Calculated properties

| Compound | Space group | Case | Theory | Remark | Result |
|---|---|---|---|---|---|
| In2B3P5 | Imm2 | - | PET-OMAD-S (machine-learned potential) | - | shear modulus (Hill average) 63.91 GPa; Young's modulus (Hill average) 159.3 GPa; Poisson's ratio (Hill average) 0.247; longitudinal speed of sound in a polycrystal 6.580 km/s; transverse speed of sound in a polycrystal 3.816 km/s; elastic Debye temperature 502.7 K |
| CsRb2As | Fm-3m | - | DFT (PBEsol) | - | bulk modulus 14 GPa |
| InAsS₃ | C2/m, #12 | in the InSbS₃ lattice | rVV10 | - | calculated smallest direct gap 0.922 eV |
| Ta₃Cr | P4/mmm, #123 | biaxially strained by +2% in the (100) plane | r2SCAN meta-GGA | - | lattice constant c 6.731 Å; density 14.79 g/cm³; mean distance to the nearest neighbour 2.747 Å; shortest distance from Cr to its first shell of neighbours 2.699 Å; longest distance from Cr to its first shell of neighbours 2.699 Å; strain normal to the (100) plane -2.239 % |
| CsKOsO₄ | I-4, #82 | - | DFT (PBEsol) | - | elastic constant C33 20.00 GPa; elastic constant C44 2.54 GPa; Poisson's ratio (Hill average) 0.383; longitudinal speed of sound in a polycrystal 2.293 km/s; transverse speed of sound in a polycrystal 0.999 km/s; elastic Debye temperature 114.6 K |
| Hf₄PtPd | P4/mmm, #123 | +2.4% [001] uniaxial strain, lateral dimensions fixed | DFT (PBEsol) | without LO-TO splitting | highest zone-center phonon 168 cm⁻¹ |
| AlB₃As₄ | R3m, #160 | under 20 GPa pressure | AM05 | - | volume 14 Å³ per atom |
| Ti₂Ni₃Pd₃ | C222, #21 | - | HSE06 hybrid DFT | - | calculated band gap 0.0 eV |